Simulation summary

Task: estimate the HSE06 on r2SCAN geometries result for a Ga atom (bonded to 4 O; 3.30 Å from the defect) at an O vacancy (charge +2; the missing O was bonded to 2 In and 2 Zn; nearest metals Zn at 2.0 Å, In at 2.2 Å, In at 2.5 Å, Zn at 2.6 Å and Ga at 3.1 Å) in InGaZnO₄ (amorphous) (remark: such values missed their lab check; a learned potential made the glass; includes a lasting rearrangement of the glass).
Answer: ⁷¹Ga quadrupolar coupling constant C_Q -14.8 MHz